- bare Ir(111), Cl atom (bonded to Nb, and to Ir of the surface; one of 4 alike) of intact adsorbed NbCl5, coverage 0.98 per nm²: r2SCAN ΔSCF on r2SCAN+rVV10 geometries (remark: not checked against measurements) core-level Cl 2p3/2 binding-energy shift (relative to Cl bonded to Nb in gaseous NbCl5, a mean over 5 such atoms, after adding the adsorbate-free surface's work function) -2.17 eV, initial-state part of the Cl 2p3/2 shift (relative to Cl bonded to Nb in gaseous NbCl5, a mean over 5 such atoms, after adding the adsorbate-free surface's work function) 0.31 eV, final-state (screening) part of the Cl 2p3/2 shift (relative to Cl bonded to Nb in gaseous NbCl5, a mean over 5 such atoms, after adding the adsorbate-free surface's work function) -2.48 eV